{"compound": "Ca2 Cu1 Ge2", "space_group": "C2/m, No. 12", "system": "(010) face, thickness t = 8.6 Å", "method": "DFT (LDA)", "vacuum work function [eV]": 3.42}